| crystal | case | theory | remark | result |
|---|---|---|---|---|
| wurtzite Al0.83Sc0.17N with La on 12.5% of the cation sites | stress-free, one quasi-random Al34Sc8La6N48 cell | r2SCAN+rVV10 | - | longitudinal acoustic velocity along c (open circuit) 8.22 km/s |
| (101) face of alpha-cristobalite SiO₂ carrying 4.9 hydroxyls per square nanometre as single silanols | surface Si atom (bonded to 3 O, and to C of the adsorbate; 1.6 Å below the adsorbate-free surface's top heavy atom) beside reacted C2H2 (turned into C2H3O (with OH from the slab, on Si)), surface coverage 0.61 nm⁻² | r2SCAN on r2SCAN+rVV10 geometries | other products may be lower | Bader effective charge of silicon in the ground state 3.14 e; q_Bader(Si) with the core hole (hole charge included) 3.07 e |
| bare wurtzite ZnO(10-10) | reaction MoO2Cl* → MoO2* + Cl* (further dissociation; following MoO2Cl2 → MoO2Cl* + Cl*; the grafted Mo is bonded to two O of the surface), 1.34 nm² cell | transition-state theory on HSE06-D3(BJ)//r2SCAN+rVV10 | not checked against measurements | log k (base 10, s⁻¹), 100 °C 9.1; log k (base 10, s⁻¹), 200 °C 10.0; log k (base 10, s⁻¹), 300 °C 10.6; log k (base 10, s⁻¹), 400 °C 11.0 |
| N₂H₄ on NH-terminated TiN(111), with 1 ML NH in the next-layer N sites | molecular adsorption, coverage 1.08 nm⁻² | r2SCAN+rVV10 | an idealized termination | shortest H-bond distance r(H···N), surface-donated 2.14 Å; largest change in N–H bond distance upon adsorption 0.007 Å; largest N-N bond length change, adsorbed minus free molecule 0.001 Å |